Simulation summary

Formula & Case & Functional & Vacuum work function [eV] & experiment \\
\hline
CaF2-type NiSi2 (111) surface & 9.3 Å film & DFT-LDA & 4.6 & NiSi2 (Fm-3m): work function 5.03 eV \\